r2SCAN run on Sc2CoAl4Si2 (space group I4/mmm) finished: shear modulus of elasticity = 73.1 GPa, Young's modulus of elasticity = 179 GPa, Poisson's ratio ν = 0.23, crystal density = 3.52 g/cc, B = 109 GPa, universal anisotropy factor A_U = 0.12
r2SCAN run on YMo2SbO9 (space group C2/c) finished: shear modulus of elasticity = 29.3 GPa, Young's modulus of elasticity = 74.2 GPa, Poisson's ratio ν = 0.27, crystal density = 4.48 g/cc, B = 50.9 GPa, universal anisotropy factor A_U = 0.42
r2SCAN run on CuRhVS4 (space group Imma) finished: shear modulus of elasticity = 40.4 GPa, Young's modulus of elasticity = 108 GPa, Poisson's ratio ν = 0.34, crystal density = 4.86 g/cc, B = 110 GPa, universal anisotropy factor A_U = 0.06
r2SCAN run on Sc4Bi2N (space group I4/mmm) finished: shear modulus of elasticity = 39.2 GPa, Young's modulus of elasticity = 101 GPa, Poisson's ratio ν = 0.29, crystal density = 6.86 g/cc, B = 78.2 GPa, universal anisotropy factor A_U = 1.2
r²SCAN+U+rVV10 run on V3OF11 (space group Pc) finished: shear modulus of elasticity = 21.5 GPa, Young's modulus of elasticity = 51.0 GPa, Poisson's ratio ν = 0.19, crystal density = 3.46 g/cc, B = 24.9 GPa, universal anisotropy factor A_U = 2.6
r2SCAN run on Ba4SnSb (space group I4_1/amd) finished: shear modulus of elasticity = 10.6 GPa, Young's modulus of elasticity = 27.5 GPa, Poisson's ratio ν = 0.30, crystal density = 4.53 g/cc, B = 23.3 GPa, universal anisotropy factor A_U = 0.93
r2SCAN run on ZrCo2Si2 (space group I4/mmm) finished: shear modulus of elasticity = 125 GPa, Young's modulus of elasticity = 310 GPa, Poisson's ratio ν = 0.24, crystal density = 6.63 g/cc, B = 200 GPa, universal anisotropy factor A_U = 0.06
r2SCAN run on Rh7Zn5B3 (space group Pmma) finished: shear modulus of elasticity = 85.2 GPa, Young's modulus of elasticity = 225 GPa, Poisson's ratio ν = 0.32, crystal density = 9.85 g/cc, B = 207 GPa, universal anisotropy factor A_U = 0.15
r2SCAN run on CoPd2Pt2 (space group I4/mmm) finished: shear modulus of elasticity = 82.2 GPa, Young's modulus of elasticity = 219 GPa, Poisson's ratio ν = 0.33, crystal density = 15.3 g/cc, B = 215 GPa, universal anisotropy factor A_U = 0.85
r²SCAN+rVV10 run on CeAuBi2 (space group P4/nmm) finished: shear modulus of elasticity = 26.8 GPa, Young's modulus of elasticity = 70.7 GPa, Poisson's ratio ν = 0.32, crystal density = 11.7 g/cc, B = 64.8 GPa, universal anisotropy factor A_U = 0.58
r2SCAN run on Co2IrPd (space group P4/mmm) finished: shear modulus of elasticity = 102 GPa, Young's modulus of elasticity = 265 GPa, Poisson's ratio ν = 0.30, crystal density = 13.2 g/cc, B = 217 GPa, universal anisotropy factor A_U = 0.67
r²SCAN+rVV10 run on Mn3Si2Te6 (space group P-31c) finished: shear modulus of elasticity = 24.7 GPa, Young's modulus of elasticity = 61.3 GPa, Poisson's ratio ν = 0.24, crystal density = 5.44 g/cc, B = 38.1 GPa, universal anisotropy factor A_U = 0.36
r2SCAN run on ZrMnPt6 (space group P4/mmm) finished: shear modulus of elasticity = 93.6 GPa, Young's modulus of elasticity = 247 GPa, Poisson's ratio ν = 0.32, crystal density = 17.5 g/cc, B = 231 GPa, universal anisotropy factor A_U = 0.34
r2SCAN run on CaAg2GeS4 (space group I222) finished: shear modulus of elasticity = 12.2 GPa, Young's modulus of elasticity = 33.5 GPa, Poisson's ratio ν = 0.37, crystal density = 4.33 g/cc, B = 37.9 GPa, universal anisotropy factor A_U = 1.4
r2SCAN run on Sr4ZnTi3O12 (space group Im-3m) finished: shear modulus of elasticity = 89.3 GPa, Young's modulus of elasticity = 225 GPa, Poisson's ratio ν = 0.26, crystal density = 5.18 g/cc, B = 157 GPa, universal anisotropy factor A_U = 0.00
r2SCAN run on TbWC2 (space group Pnma) finished: shear modulus of elasticity = 121 GPa, Young's modulus of elasticity = 306 GPa, Poisson's ratio ν = 0.27, crystal density = 11.6 g/cc, B = 217 GPa, universal anisotropy factor A_U = 0.12
r2SCAN run on Hf5Mn4In (space group P4/mmm) finished: shear modulus of elasticity = 58.7 GPa, Young's modulus of elasticity = 151 GPa, Poisson's ratio ν = 0.29, crystal density = 11.4 g/cc, B = 118 GPa, universal anisotropy factor A_U = 0.34
r2SCAN run on Rh4Si3Sb (space group Pm) finished: shear modulus of elasticity = 84.9 GPa, Young's modulus of elasticity = 220 GPa, Poisson's ratio ν = 0.30, crystal density = 8.48 g/cc, B = 180 GPa, universal anisotropy factor A_U = 0.49
r²SCAN+rVV10 run on Y2GeSe (space group I4_1/amd) finished: shear modulus of elasticity = 52.1 GPa, Young's modulus of elasticity = 127 GPa, Poisson's ratio ν = 0.22, crystal density = 5.56 g/cc, B = 75.3 GPa, universal anisotropy factor A_U = 0.70
r2SCAN run on CaNiSi (space group P4/nmm) finished: shear modulus of elasticity = 42.5 GPa, Young's modulus of elasticity = 105 GPa, Poisson's ratio ν = 0.24, crystal density = 3.82 g/cc, B = 65.9 GPa, universal anisotropy factor A_U = 0.46
r2SCAN run on MgHfZr2N4 (space group P2/m) finished: shear modulus of elasticity = 166 GPa, Young's modulus of elasticity = 404 GPa, Poisson's ratio ν = 0.21, crystal density = 7.91 g/cc, B = 236 GPa, universal anisotropy factor A_U = 0.02
r2SCAN run on La3Tl5 (space group Cmcm) finished: shear modulus of elasticity = 21.9 GPa, Young's modulus of elasticity = 57.7 GPa, Poisson's ratio ν = 0.32, crystal density = 9.90 g/cc, B = 53.4 GPa, universal anisotropy factor A_U = 0.13
r2SCAN run on Ag3InF8 (space group P1) finished: shear modulus of elasticity = 9.2 GPa, Young's modulus of elasticity = 25.2 GPa, Poisson's ratio ν = 0.37, crystal density = 4.80 g/cc, B = 28.9 GPa, universal anisotropy factor A_U = 1.8
r2SCAN run on Sr2Au6GaSi (space group R-3m) finished: shear modulus of elasticity = 21.3 GPa, Young's modulus of elasticity = 58.8 GPa, Poisson's ratio ν = 0.38, crystal density = 10.6 g/cc, B = 82.9 GPa, universal anisotropy factor A_U = 1.1
r2SCAN run on TaVFe (space group Imma) finished: shear modulus of elasticity = 90.5 GPa, Young's modulus of elasticity = 236 GPa, Poisson's ratio ν = 0.30, crystal density = 11.3 g/cc, B = 197 GPa, universal anisotropy factor A_U = 0.17
r2SCAN run on Sm6Co2In (space group Immm) finished: shear modulus of elasticity = 21.3 GPa, Young's modulus of elasticity = 55.7 GPa, Poisson's ratio ν = 0.31, crystal density = 7.80 g/cc, B = 47.5 GPa, universal anisotropy factor A_U = 0.14
r2SCAN run on Mn2Co5Ga3 (space group R-3m) finished: shear modulus of elasticity = 93.0 GPa, Young's modulus of elasticity = 238 GPa, Poisson's ratio ν = 0.28, crystal density = 8.78 g/cc, B = 180 GPa, universal anisotropy factor A_U = 1.6
r2SCAN run on Y3MnInS7 (space group P6_3) finished: shear modulus of elasticity = 33.3 GPa, Young's modulus of elasticity = 83.4 GPa, Poisson's ratio ν = 0.25, crystal density = 4.22 g/cc, B = 55.9 GPa, universal anisotropy factor A_U = 0.01
r2SCAN run on La2RuIr3Ge4 (space group P-4m2) finished: shear modulus of elasticity = 50.6 GPa, Young's modulus of elasticity = 137 GPa, Poisson's ratio ν = 0.36, crystal density = 11.1 g/cc, B = 158 GPa, universal anisotropy factor A_U = 0.08
r²SCAN+rVV10 run on RhSiTe3 (space group R-3) finished: shear modulus of elasticity = 20.5 GPa, Young's modulus of elasticity = 52.0 GPa, Poisson's ratio ν = 0.27, crystal density = 6.45 g/cc, B = 25.8 GPa, universal anisotropy factor A_U = 5.4
r2SCAN run on ScPd4Au (space group Cmmm) finished: shear modulus of elasticity = 60.8 GPa, Young's modulus of elasticity = 162 GPa, Poisson's ratio ν = 0.33, crystal density = 11.6 g/cc, B = 163 GPa, universal anisotropy factor A_U = 0.65
r2SCAN run on Mg2AgZnGa (space group P2_1/m) finished: shear modulus of elasticity = 24.6 GPa, Young's modulus of elasticity = 65.4 GPa, Poisson's ratio ν = 0.33, crystal density = 5.36 g/cc, B = 63.8 GPa, universal anisotropy factor A_U = 1.5